DFT results

Li$_{2}$InGaTe$_{4}$ (I-4, #82) was studied in r²SCAN (remark: doubtful: it includes the strain energy of another functional's geometry), where its energy of mixing ΔE$_{mix}$ (reference states: LiGaTe$_{2}$ and LiInTe$_{2}$, both in space group I-42d) equals 1.424 meV per atom.